Simulation summary

formula, symmetry, functional, V/N [Å3/atom]
rhombohedral C4Cl3CoO4Ge, "R3, #146", optB88-vdW, 18.7
orthorhombic HfZr3SiC2, "Cmcm, #63", HSE03, 15.9